First-principles data

Q: What does DFT (PBEsol) give for AgPt3Cu2Al10 [Amm2] (remark: doubtful)?
A: The mixing enthalpy with respect to Cmmm Ag<sub>2</sub>CuAl<sub>5</sub> and Cmmm Pt<sub>2</sub>CuAl<sub>5</sub> is 3.008 meV per atom.